With HSE06@PBE, we obtain for a (1 1 0)-oriented monoclinic In2Ge2O7 surface (5.3 Å film) a CBM depth below vacuum of 5.6 eV. With DFT-PBEsol, we obtain for a (11-20) film of AlBN2 (about 7 Å thick ({110} on the underlying cubic axes), with As for the outermost Al) a CBM depth below vacuum of 3.6 eV. Calculations on a (1 1 0)-oriented ZnBeO2 surface in I-42d (9.1 Å film) with DFT-PBEsol yield a CBM depth below vacuum of 3.8 eV. Calculations on the (010) surface of thenardite (Na2SO4) in Fddd (4.9 Å film) with DFT (LDA) yield a CBM depth below vacuum of 1.9 eV. With revPBE, we obtain for a (0 0 1)-oriented CoSbS surface in P2_13 (5.8 Å film) a CBM depth below vacuum of 4.1 eV. Calculations on the (100) surface of HfO2 in Pca21 (5.2 Å film) with DFT-PBE yield a CBM depth below vacuum of 3.4 eV. In experiments on HfO2 (phase not stated), the electron affinity is 2.7 eV. Calculations on the (11-20) surface of InAl2Sb3 in P3m1 (9.0 Å film) with HSE06@PBE yield a CBM depth below vacuum of 3.7 eV. With DFT (LDA), we obtain for the (11-20) surface of CdSiAs2 in R3m (8.3 Å film) a CBM depth below vacuum of 4.6 eV. Experimentally, CdSiAs2 (chalcopyrite, I-42d) has an electron affinity of 3.85 eV. With vdW-DF-C09, we obtain for a (11-20)-oriented Ga2NP surface in P3m1 (7.0 Å film) a CBM depth below vacuum of 4.1 eV. Calculations on a (11-20)-oriented PtPdTe2 surface in R3m (4.0 Å film) with DFT (LDA) yield a CBM depth below vacuum of 5.2 eV. With DFT-PBEsol, we obtain for a (11-20)-oriented In2PAs surface in R3m (4.2 Å film) a CBM depth below vacuum of 3.6 eV. With DFT (r2SCAN), we obtain for a (11-20)-oriented In2TlP3 surface in P3m1 (8.4 Å film) a CBM depth below vacuum of 4.1 eV. With hybrid DFT (HSE06), we obtain for a (0 1 0)-oriented In3PAsSb surface in Imm2 (6.6 Å film) a CBM depth below vacuum of 4.3 eV. With PW91, we obtain for a (11-20)-oriented AlGaNAs surface in R3m (3.5 Å film) a CBM depth below vacuum of 3.3 eV. Calculations on a (0 1 0)-oriented RbCsSiBrI5 surface in Imm2 (15.9 Å film) with DFT (LDA) yield a CBM depth below vacuum of 5.5 eV. Calculations on a (1 1 0)-oriented zincblende AlP surface (5.8 Å film) with hybrid DFT (HSE06) yield a CBM depth below vacuum of 5.0 eV. With DFT (r2SCAN), we obtain for a (11-20)-oriented GeSi3 surface in R3m (7.8 Å film, hydrogen-capped) a CBM depth below vacuum of 3.4 eV. With DFT-PBE, we obtain for a (1 1 0)-oriented SnPb3SeTe3 surface in P4/mmm (12.9 Å film) a CBM depth below vacuum of 3.7 eV. With DFT-PBEsol, we obtain for the (11-20) surface of SiGe3 in P3m1 (6.0 Å film, hydrogen-capped) a CBM depth below vacuum of 2.9 eV. Calculations on a sheet of GeSe with DFT-PBE yield a CBM depth below vacuum of 3.4 eV. Calculations on the (11-20) surface of Sn2GeSeTe2 in P3m1 (6.4 Å film) with WC yield a CBM depth below vacuum of 4.2 eV. Calculations on the (101) surface of PtS in P42/mmc (15.3 Å film) with DFT-PBE yield a CBM depth below vacuum of 5.1 eV. Calculations on a (1 1 1)-oriented vacancy-ordered double perovskite SnCs2Cl6 surface in Fm-3m (12.4 Å film) with PBEsol+D3(BJ) yield a CBM depth below vacuum of 4.0 eV. With DFT-PBE, we obtain for a (10-10)-oriented WZ InP surface (7.3 Å film) a CBM depth below vacuum of 4.0 eV. As measured, InP (F-43m) has an electron affinity of 4.4 eV (300 K).